Calculated properties

Within PET-MAD-S 1.6 (machine-learned potential), chalcopyrite CuTlTe₂ (under biaxial strain of -1% in the (001) plane) (remark: without LO-TO splitting) is found to have an ω_max(Γ) of 181 cm⁻¹.

Within r2SCAN+D3(BJ), Ti₂SSe₂Te (space group P3m1, #156) (lattice parameters set to Hf₂SSe₂Te values) (remark: without LO-TO splitting) is found to have an ω_max(Γ) of 293 cm⁻¹.